## clean W(110) surface, (cyclopentadienyl)tris(dimethylamido)hafnium adsorbed on a full inhibitor layer of N,N-dimethylaniline (bound by PhNMe2 → C8H10N* + ½ H2; 2.0 per nm²), less one molecule per cell,, supercell area of 1.48 nm²
r²SCAN+rVV10 results
shortest C–W distance between the molecule and the surface (C in the molecule, W in the surface): 2.15 Å
precursor Hf height relative to the top of the undisturbed layer (highest heavy atom): 1.0 Å
net Bader charge of the adsorbed molecule: -1.19 e